Simulation summary

| formula | symmetry | case | theory | remark | isotropic HFCC of ²⁹Si [MHz] | ²⁹Si anisotropic HFCC A_aniso (A∥ = A_iso + 2A_aniso) [MHz] |
|---|---|---|---|---|---|---|
| diamond cubic Si | Fd-3m | Te on Si's site, charge +1, spin 1/2, about Td symmetry, nucleus: Si with 4 Si at 2.35 to 2.36 Å, 3.64 Å from the atom with the most spin, mean of 12 alike | r2SCAN on HSE06 geometries | probably depends on the cell's size; sensitive to the k-mesh; the isotropic part lacks core polarization | -5.83 | -0.30 |